crystal & symmetry & method & result \\
\hline
Ni5P2 & P63cm & r2SCAN & electron occupation of the 3d subshell per nickel atom 8.9; band center ε_3d − EF of occupied Ni states -2.31 eV; electron occupation of the 3p subshell per phosphorus atom 3.8; band center ε_3p − EF of occupied P states -6.02 eV \\
borcarite Ca4Mg[B4O6(OH)6](CO3)2 & - & r2SCAN+SOC & SOC-induced valence-band spin splitting 0.00 meV; spin-splitting parameter α of the valence band 0.00 eV Å; spin splitting of the conduction band 0.00 meV; CB spin-splitting coefficient α 0.00 eV Å \\
Au3InSb & Cmcm & r2SCAN & perceptual lightness L* 82; a* 1; CIE 1976 b* coordinate 3; chroma (C*ab) 3 \\
Sc2NbCo2 & Immm, #71 & r2SCAN & intraband plasma frequency 3.16 eV; rms Fermi velocity ⟨v_F²⟩^(1/2) 3.04 ×10⁵ m/s; product of electrical resistivity ρ and carrier mean free path λ 17.2 ×10⁻¹⁶ Ω m²; min. plasma freq. 1.86 eV; ωp,max 4.33 eV; ρλ product along the best axis 10.2 ×10⁻¹⁶ Ω m² \\
Ca2SiS4 & P2_1, #4 & r2SCAN & E(VB) − E(VB−1) 0.01 eV \\
Ce2AcPt4 & Immm, #71 & r2SCAN & electron occupation of the 5f subshell per actinium atom 0.4; band center ε_5f − EF of occupied Ac states -2.96 eV; electron occupation of the 5d subshell per platinum atom 8.9; band center ε_5d − EF of occupied Pt states -3.30 eV \\
Rb2TaPo3O12 & R-3m & r2SCAN & DOS at the Fermi level (SOC included) 0.18 per eV per atom \\
Sc2Mn3 & Cmce, #64 & r2SCAN & logarithmic derivative of the magnetic moment with respect to volume 1.12; modulus of hydrostatic compression 56.6 GPa \\
CaSn(PO4)2 & P-3, #147 & r2SCAN & distance between the nearest phosphorus and oxygen atoms 1.50 Å; distance between the nearest tin and oxygen atoms 2.03 Å; distance between the nearest calcium and oxygen atoms 2.74 Å \\
Sc3GeC & Cmcm, #63 & r2SCAN & electron occupation of the 3d subshell per scandium atom 1.8; band center ε_3d − EF of occupied Sc states -2.10 eV; electron occupation of the 4s subshell per germanium atom 1.5; band center ε_4s − EF of occupied Ge states -8.64 eV; electron occupation of the 4p subshell per germanium atom 3.4; band center ε_4p − EF of occupied Ge states -2.44 eV \\
Ta3InB2 & P6_3/mmc, #194 & r2SCAN & DOS at the Fermi level (SOC included) 0.28 per eV per atom \\
Zr6WRh5 & Immm & r2SCAN & perceptual lightness L* 78; a* 2; CIE 1976 b* coordinate 4; chroma (C*ab) 5 \\
AlH3 & Fd-3m, #227 & r2SCAN & E(VB) − E(VB−1) 0.00 eV \\
Cs2CmNb2O7 & Cmcm, #63 & HSE06 & calculated smallest valence-to-conduction band separation at the same k-point 0.72 eV \\
La2IrPdZn & P4/nmm, #129 & r2SCAN & electron occupation of the 5d subshell per lanthanum atom 2.1; band center ε_5d − EF of occupied La states -2.36 eV; electron occupation of the 4f subshell per lanthanum atom 0.2; band center ε_4f − EF of occupied La states -2.01 eV; electron occupation of the 5d subshell per iridium atom 8.1; band center ε_5d − EF of occupied Ir states -2.33 eV \\
Mg2Hf2Zr & I4/mmm & r2SCAN & volume per atom 22 A^3/atom \\
Ag2HgGeTe3S & Cm, #8 & r2SCAN+rVV10 shifted to the HSE06 gap & calculated onset energy in excess of the band gap Eg 0.05 eV; E_onset (direct absorption, α = 10/μm) 1.67 eV; optical absorption coefficient for vertical transitions at a wavelength of 589 nm 20 per μm; maximum theoretical PV efficiency for a 0.5-micrometer-thick absorber (direct absorption only) 23.8 % \\
Y5AgTe4 & I4/m, #87 & r2SCAN+rVV10 & Ag-site Vzz -9.10 ×10²¹ V/m²; electric field gradient asymmetry η at the silver nucleus 0.00; Te-site Vzz -3.77 ×10²¹ V/m²; electric field gradient asymmetry η at the tellurium nucleus 0.97 \\
AmS2Cl2 & C2/m, #12 & r2SCAN+rVV10 & magnitude of the Am spin magnetic moment with spin-orbit coupling 5.44 Bohr magnetons; magnitude of the S spin magnetic moment with spin-orbit coupling 0.18 Bohr magnetons \\
Ti4BBi2 & I4/mcm, #140 & r2SCAN & maximum sphere-projected spin moment 0.43 Bohr magnetons; E(best non-AM order) − E(best AM order) -11 meV per magnetic atom \\
NaSrTlSn & F-43m & r2SCAN & average electron effective mass 0.14 mₑ \\
Ba2CuO2F2 & I4/mmm, #139 & HSE06 & calculated bandgap 2.6 eV \\
Cs3USe4 & P2/c, #13 & r2SCAN+rVV10 & ΔE_hull 0.0 meV/atom; cohesive energy of the solid 3.88 eV per atom; volumetric mass density 5.15 g/cc; energy of formation including the spin-orbit interaction -1.503 eV per atom \\
YbAc2Mg & Fm-3m, #225 & r2SCAN & unscreened Drude plasma energy 3.20 eV; lowest volume plasmon energy Ep 7.21 eV; total solar absorptance of an opaque surface 40 %; visible transmittance T_vis at a film thickness of 10 nm 19 %; average interband dielectric loss factor ε″ over the 800–2500 nm band 36 \\